Simulation summary

## Sc$_{3}$CoAu$_{2}$ (P4/mmm, #123)
LDA results
density of states within about 0.4 eV of the Fermi level: 0.814 states/eV per atom
largest spin moment on one atom: 0.001 μB

## Ta2NbN3 (P63/mmc)
HSE results
density of states within about 0.4 eV of the Fermi level: 0.200 states/eV per atom

## La2Au3Ag (Fmmm)
HSE results
density of states within about 0.4 eV of the Fermi level: 0.634 states/eV per atom

## MgLaRu2Ge2 (P4mm), neutral Ge-on-Ru antisite, 24-atom cell
r²SCAN results
density of states within about 0.4 eV of the Fermi level: 0.445 states/eV per atom

## V$_{6}$RhGa (Pm-3, #200)
GGA-PBEsol results
density of states within about 0.4 eV of the Fermi level: 1.112 states/eV per atom

## Hf3C2N (P-3m1), neutral N vacancy, 54-atom cell
r²SCAN results
density of states within about 0.4 eV of the Fermi level: 0.153 states/eV per atom

## TiCo$_{2}$Se$_{3}$ (P2$_{1}$/m, #11), neutral Ti vacancy, 24-atom simulation cell
rVV10 results
density of states within about 0.4 eV of the Fermi level: 0.910 states/eV per atom
spin polarisation near the Fermi level: -7.19 %
net spin moment of the cell: 6.82 μB
largest spin moment on one atom: 1.427 μB

## double perovskite Ba$_{2}$LuIrO$_{6}$
GGA-PBEsol results
density of states within about 0.4 eV of the Fermi level: 0.408 states/eV per atom
spin polarisation near the Fermi level: -32.41 %
largest spin moment on one atom: 0.900 μB

## Mn$_{2}$CrGeS$_{6}$ (R3, #146), neutral Mn vacancy (site 1 of 2), 30-atom simulation cell
HSE results
density of states within about 0.4 eV of the Fermi level: 0.200 states/eV per atom
spin polarisation near the Fermi level: 41.21 %
net spin moment of the cell: 28.82 μB
largest spin moment on one atom: 4.297 μB

## Bi$_{2}$O$_{2}$Te (bismuth oxytelluride) (I4/mmm, #139), Ta on the Bi site, 1 in every 10 substituted
GGA-PBEsol results
density of states within about 0.4 eV of the Fermi level: 0.243 states/eV per atom

## MnAu$_{5}$Al (P4/mmm, #123)
GGA-PBEsol results
density of states within about 0.4 eV of the Fermi level: 0.380 states/eV per atom
largest spin moment on one atom: 4.223 μB

## ZnIn$_{5}$Te$_{8}$ (C2, #5), neutral native Zn interstitial, 28-atom simulation cell
r²SCAN+D3(BJ) results
remark: doubtful: a reported test of magnetic order or of stability may not show what is said of it
density of states within about 0.4 eV of the Fermi level: 0.106 states/eV per atom

## ZrV$_{3}$C$_{4}$ (R-3m, #166), neutral vanadium vacancy (site 1 of 2), 32-atom simulation cell
r²SCAN results
density of states within about 0.4 eV of the Fermi level: 0.410 states/eV per atom

## ordered Ge$_{0.5}$SiSn$_{0.5}$C (Pmm2, #25), N on the C site (next to 4 Si), 1 in every 8 substituted
SOGGA results
density of states within about 0.4 eV of the Fermi level: 0.192 states/eV per atom

## Cr$_{7}$Fe (R-3m, #166), Cu on the Fe site, 1 in every 4 substituted
r²SCAN results
density of states within about 0.4 eV of the Fermi level: 0.784 states/eV per atom
spin polarisation near the Fermi level: 14.82 %
net spin moment of the cell: 6.511 μB
largest spin moment on one atom: 2.385 μB

## YAuSi (P6$_{3}$/mmc, #194), neutral Au on the Si site, 24-atom simulation cell
r²SCAN results
density of states within about 0.4 eV of the Fermi level: 0.438 states/eV per atom